PET-OMat-S (machine-learned potential) run on tetragonal Zr₂TiNbN₄ (zirconium titanium niobium nitride) [P4mm, no. 99], neutral V(N) (next to 1 Ti and 5 Zr), supercell size: 32 atoms, reference: pure elements finished: formation energy = 3.21 eV
DFT (PBEsol) run on monoclinic RbMn₅S₈ (rubidium manganese sulfide) [C2/m, no. 12] finished: net magnetic moment = 0.80 μB/atom